Computed values

Crystal  Space group  Case  Theory  Remark  Result
Ge(100)-(2×1) slab with one OH at the same end of every dimer in a row and one H at the opposite end  -  surface Ge atom (bonded to O and 2 Ge, and to F of the adsorbate; 1.7 Å below the adsorbate-free surface's top heavy atom) beside reacted XeF2 (split into Xe (with no bond to the surface) and 2 × F (on Ge)), at a coverage of 0.78/nm²  r2SCAN on r2SCAN+rVV10 geometries  other products may be lower  atoms-in-molecules (AIM) charge on Ge in the ground state 1.17 e; Bader charge on core-ionised Ge, counting the hole's positive charge 1.12 e
orthorhombic TiSi  Pnma, #62  substitutional Ge impurity at the Si site (GeSi)  r²SCAN  -  Ge Bader charge -1.30 e; Ge site moment, m(Ge) 0 μB; relaxation volume 2.3 Å3; nearest Ge–Si separation 2.45 Å; nearest Ge–Ti separation 2.56 Å
Ge on Ti's site in amorphous Ti38B25N37  -  mean over sites  r²SCAN  a learned potential made the glass  net Bader charge of Ge 0.51 e; Bader volume of Ge 16.1 Å3; magnetic moment of the germanium atom, m(Ge) 0 μB; nearest-neighbor distance of Ge 1.96 Å
OH/H-terminated Si0.5Ge0.5(100) (OH on Si and H on Ge of each dimer, alternating sides along the row)  -  surface Ge atom (bonded to H, Si and Ge, and to Ru of the adsorbate; 1.4 Å below the adsorbate-free surface's top heavy atom) beside reacted RuO4 (split into O2Ru (on Ge and Si), O (on Si) and O (on Ge and Si)), at a coverage of 0.82/nm²  r2SCAN on r2SCAN+rVV10 geometries  one random arrangement of the alloy; other products may be lower  atoms-in-molecules (AIM) charge on Ge in the ground state 0.25 e; Bader charge on core-ionised Ge, counting the hole's positive charge -0.12 e
monoclinic ZrO2  P21/c  Ge on Zr's site next to Y on Zr's site, charge -1, atom: Ge with 6 O at 1.85 to 2.11 Å, part of the defect  r²SCAN  -  QTAIM atomic charge of Ge in the ground state 2.48 e
Ge on W's site in amorphous Ni55W45  -  mean over sites  r²SCAN  a learned potential made the glass  net Bader charge of Ge -0.24 e; Bader volume of Ge 14.2 Å3; magnetic moment of the germanium atom, m(Ge) 0 μB; nearest-neighbor distance of Ge 2.37 Å
single interstitial Ge atom in a-MoN  -  optimized from starting points in the largest free-volume pockets, avg. over sites  r²SCAN  a learned potential made the glass  Bader effective charge of Ge at its stable site, positive for electron loss 0.36 e; volume enclosed by the zero-flux surfaces around Ge at its equilibrium site 15.1 Å3; Ge magmom, relaxed site 0 μB; dNN of Ge at its relaxed site 2.05 Å
single interstitial Ge atom in a-TaB2  -  optimized from starting points in the largest free-volume pockets, avg. over sites  r²SCAN  a learned potential made the glass  QTAIM charge of Ge at the saddle point of the hop with the smallest migration barrier -0.07 e; atoms-in-molecules (AIM) volume of Ge at the saddle of the easiest diffusion jump 14.1 Å3; magnetic moment of Ge at the saddle point of the lowest-barrier hop 0 μB; Ge nearest-neighbor distance in the transition state of the easiest hop 2.07 Å
NbAl3  I4/mmm  Ge on Al's site, the lowest of the inequivalent sites  r²SCAN  -  Ge Bader charge -1.37 e; Ge site moment, m(Ge) 0 μB; relaxation volume -1.1 Å3; nearest Ge–Al separation 2.72 Å; nearest Ge–Nb separation 2.85 Å
A-La2O3  -  N–Ge defect pair (NO–GeLa), charge 0, on the O site with 4 La at 2.37 to 2.45 Å, atom: Ge with 1 N at 1.80 Å and 3 O at 1.81 to 1.87 Å, part of the defect  r²SCAN  -  QTAIM atomic charge of Ge in the ground state 2.19 e